DFT results

According to HSE06 hybrid DFT, a niobium–silicon defect pair (Nb_Hf–Si_Hf) in monoclinic HfO2 [P2_1/c, #14] (charge -2, spin 1/2, about C1 symmetry, nucleus: Nb with 7 O at 2.09 to 2.30 Å, part of the defect and with the most spin) (remark: may be spin-contaminated) has a site spin magnetisation (Voronoi-cell integration) of 1.506 electrons, a s-orbital spin population in the atom's PAW sphere of 0.010 electrons, an integrated p spin density inside the atomic PAW sphere of 0.013 electrons and an atomic d spin population ρ_d (PAW sphere) of 1.438 electrons.